{"compound": "Hg2ZnSTe2 (100)", "space_group": "I-4m2, #119", "system": "t_film = 8.7 Å", "method": "PBEsol", "surface energy [J m-2]": 0.22}
{"compound": "CaZnGa3 (100)", "space_group": "I-4m2, #119", "system": "t_film = 6.2 Å", "method": "HSE12", "remark": "doubtful: it includes the strain energy of another functional's geometry", "surface energy [J m-2]": 0.98}
{"compound": "YNiZnSi2 (100)", "space_group": "I-4m2, #119", "system": "t_film = 5.9 Å", "method": "r2SCAN", "surface energy [J m-2]": 1.67}
{"compound": "Hf6CuZn5 (001)", "space_group": "Immm, #71", "system": "t_film = 13.8 Å", "method": "PBEsol", "surface energy [J m-2]": 1.95}
{"compound": "Fe5Pt4Pd (110)", "space_group": "P4/mmm, #123", "system": "t_film = 5.7 Å", "method": "EAM (force field)", "surface energy [J m-2]": 2.47}
{"compound": "magnesium selenate (MgSeO4)", "space_group": "I-4, #82", "system": "(100) surface plane, t_film = 8.1 Å", "method": "N12-SX", "remark": "doubtful: it includes the strain energy of another functional's geometry", "surface energy [J m-2]": 0.41}
{"compound": "Pt3Cu7 (010)", "space_group": "C2/m, #12", "system": "t_film = 3.7 Å", "method": "r2SCAN", "surface energy [J m-2]": 1.84}
{"compound": "ordered AlP0.6Sb0.4 (100)", "space_group": "Imm2, #44", "system": "t_film = 6.1 Å", "method": "LDA", "remark": "doubtful: it includes the strain energy of another functional's geometry", "surface energy [J m-2]": 0.90}
{"compound": "TiNb2C2 (110)", "space_group": "C2/c, #15", "system": "t_film = 8.9 Å", "method": "HSE06", "remark": "doubtful: it includes the strain energy of another functional's geometry", "surface energy [J m-2]": 3.34}
{"compound": "yttrium orthoaluminate (YAlO3)", "space_group": "Pmc21, #26", "system": "(110) surface plane, t_film = 11.8 Å", "method": "PBEsol", "surface energy [J m-2]": 1.51}
{"compound": "MgSc3Ir2 (110)", "space_group": "P4/mmm, #123", "system": "t_film = 6.6 Å", "method": "r2SCAN+SOC", "remark": "doubtful: it includes the strain energy of another functional's geometry", "surface energy [J m-2]": 1.46}
{"compound": "Sc2AsSe (11-20)", "space_group": "R-3m, #166", "system": "t_film = 3.8 Å", "method": "MACE-MPA-0 (machine-learned potential)", "surface energy [J m-2]": 0.86}